Calculated properties

crystal  case  functional  remark  net growth per cycle (GPC) of Si at 100 °C [atoms/nm²]  net growth per cycle (GPC) of Ti at 100 °C [atoms/nm²]
thermal TiF₄–SiH₂Cl₂ ALD cycle for TiSi₂ on the Si/Ti-terminated (131) face of C54-TiSi₂ (a < b < c)  doses: 10 Pa for 2 s then 100 Pa for 10 s, with 5 s purges  a mean-field microkinetic model on r²SCAN+rVV10//rev-vdW-DF2 (worse than guessing on published processes)  this model missed its lab check; some by-products' volatility is assumed; saturation is unsure, as dense layers rebuild the surface; no growth of TiSi2, with solid TiCl3 favoured; that may be false, as this functional puts deposition too far uphill  0.0069  0.00